[DD-r2SCANH] InGa2AlP4 (P-42m), +0.5% biaxial strain in the (001) plane: calculated energy gap = 2.20 eV
[HSE06+D3] Be4Te3S (Pm): mean nearest-neighbour (NN) distance of tellurium for a coordination number of 4 = 2.440 Å, mean nearest-neighbour (NN) distance of sulfur for a coordination number of 4 = 2.162 Å
[mBEEF] ZrSi2 (P6222): DOS near EF (about ±0.2 eV) = 0.410 states/eV per atom, energy per atom referenced to the Cmcm structure = 158.1 meV atom⁻¹
[WC] NaRb2N (No. 5): arithmetic mean of the Voigt and Reuss shear moduli = 5.67 GPa, Young's modulus (Voigt–Reuss–Hill average) = 15.21 GPa, polycrystalline Poisson's ratio ν (Hill average) = 0.342, longitudinal wave speed cL in a polycrystal = 2.838 km/s, transverse wave speed cT in a polycrystalline solid = 1.389 km/s, Debye temperature from elastic constants = 150.5 K
[GAM] MgO2 (No. 205), -3% equibiaxial strain in (001): E(ε) − E(0) = 16.36 meV atom⁻¹, mean biaxial stress (tension positive) = -9.018 GPa
[optB88-vdW] WCu4 (I4/mmm): DOS near EF (about ±0.2 eV) = 0.405 states/eV per atom
[vdW-DF3-opt1] Sc3RhZn2 (No. 123): E_f = -0.62 eV/atom
[TPSS] Pb3SiO6 (No. 148) (remark: doubtful: it includes the strain energy of another functional's geometry): E_f = -1.43 eV/atom